[HSE06] uranium oxide selenide (UOSe) in P4/nmm, neutral vacancy on the U sublattice, 24-atom supercell, referenced to the pure elements (remark: doubtful: it includes the strain energy of another functional's geometry): formation energy = 9.46 eV
[HSE06] ZrV₄W intermetallic in F4̄3m, neutral vacancy on the vanadium sublattice, 24-atom supercell, referenced to the pure elements (remark: doubtful: it includes the strain energy of another functional's geometry): formation energy = 2.81 eV
[PET-OMAD-S (machine-learned potential)] Ba₂Pt₃ intermetallic in C2/c, neutral interstitial Pt, Ba-rich limit, 30-atom supercell: formation energy = 2.74 eV
[PET-OMAD-S (machine-learned potential)] magnesium rhodium germanide (Mg₃Rh₃Ge) in R3̄m, neutral vacancy on the Ge sublattice, 28-atom supercell, referenced to the pure elements: formation energy = 3.48 eV